Simulation summary

Calculations on Rh self-diffusion along the coincidence interface of Rh(111) with Al-terminated α-Al2O3(0001) (matched at 3:1 surface cells, rotated by 30°, Al2O3 strained by -2.2% and -2.2%) with DFT (r2SCAN) (remark: this method missed its lab check; an idealized interface; the cell's two interfaces act on each other across the thin layer) yield a migration barrier of the Rh vacancy (along [-101]) of 1.61 eV, a migration barrier of the Rh vacancy (along [1-21]) of 1.61 eV, a migration barrier of the Rh self-interstitial (along [-101]) of 1.45 eV and a migration barrier of the Rh self-interstitial (along [1-21]) of 1.45 eV. With DFT-PBEsol, we obtain for Rh self-diffusion in bulk Rh (remark: the same calculation in r2SCAN missed its lab check) a migration barrier of the Rh vacancy of 2.03 eV and a migration barrier of the Rh self-interstitial of 0.18 eV.